Computed values

compound  symmetry  case  method  remark  result
hexagonal InFeO$_3$  -  at 6 GPa  MACE-MPA-0 (machine-learned potential)  not the ground state  lowest ω$_{opt}$(Γ) (< 0 if imaginary) 75.17 cm-1
2H delafossite YCuO$_2$  -  +0.8% uniaxial strain along [0001]  r²SCAN+D3(BJ)-ATM  -  lowest ω$_{opt}$(Γ) (< 0 if imaginary) 40.08 cm-1; orientationally averaged electronic relative permittivity ε$_r$,∞ 4.641; isotropically averaged refractive index n(λ → ∞) 2.154; optical anisotropy Δn (n$_e$ − n$_o$) -0.151
La$_2$AsTe  R-3m  +1% biaxial strain in the (11-20) plane  HSE06  -  lowest ω$_{opt}$(Γ) (< 0 if imaginary) 94.51 cm-1
Fe5Sn  P-3m1  -  r²SCAN  -  lowest ω$_{opt}$(Γ) (< 0 if imaginary) 140.1 cm-1
silicon tetrachloride  C2/c  at 3 GPa  r²SCAN+D3(BJ)  -  lowest ω$_{opt}$(Γ) (< 0 if imaginary) 65.99 cm-1
Ni2PtAg3Bi6  R-3  +1% biaxial strain in the (0001) plane, other dimensions held  r²SCAN  -  lowest ω$_{opt}$(Γ) (< 0 if imaginary) 53.84 cm-1
Hg$_4$ZnS$_2$Se$_3$  Imm2  -  PET-OMat-S (machine-learned potential)  -  lowest ω$_{opt}$(Γ) (< 0 if imaginary) 20.63 cm-1
GaSeCl  P21/m  -  r²SCAN+D3(BJ)  -  lowest ω$_{opt}$(Γ) (< 0 if imaginary) 59.48 cm-1
Ga$_3$SeS  P2/m  -  SevenNet-0 (machine-learned potential)  doubtful: it relaxed to a cell whose proportions differ from the given one's by over 8%  lowest ω$_{opt}$(Γ) (< 0 if imaginary) -27.31 cm-1
HfCuGe  P6$_3$/mmc  -  PET-OMat-S (machine-learned potential)  -  lowest ω$_{opt}$(Γ) (< 0 if imaginary) 73.30 cm-1
Co$_3$Ag$_2$Sn  C2/m  -  PET-OMat-S (machine-learned potential)  -  lowest ω$_{opt}$(Γ) (< 0 if imaginary) 58.85 cm-1
InBN$_2$  P-4m2  -  PET-MAD-S 1.6 (machine-learned potential)  -  lowest ω$_{opt}$(Γ) (< 0 if imaginary) 244.2 cm-1; direction-averaged lattice contribution to the thermal conductivity at 300 K 30.03 W/m·K; 300 K lattice thermal conductivity (LTC) transverse to the c axis 31.33 W/m·K; c-axis lattice thermal conductivity at 300 K 27.44 W/m·K; κ$_l$,avg (300 K, no isotope scattering) 30.22 W/m·K
BaAu$_2$P$_2$  I4/mmm  -  PET-OMAD-S (machine-learned potential)  -  lowest ω$_{opt}$(Γ) (< 0 if imaginary) 32.32 cm-1
RbSr$_2$O$_6$At  R-3  -  PBEsol  -  lowest ω$_{opt}$(Γ) (< 0 if imaginary) 82.72 cm-1; orientationally averaged electronic relative permittivity ε$_r$,∞ 3.592; isotropically averaged refractive index n(λ → ∞) 1.895; optical anisotropy Δn (n$_e$ − n$_o$) 0.055
Si$_2$Sb$_2$TeSe$_5$  P1  at 1 GPa  rVV10  -  lowest ω$_{opt}$(Γ) (< 0 if imaginary) 37.67 cm-1
BiSbTe3  P2/m  at 1 GPa  r²SCAN+D3(BJ)  -  lowest ω$_{opt}$(Γ) (< 0 if imaginary) 36.87 cm-1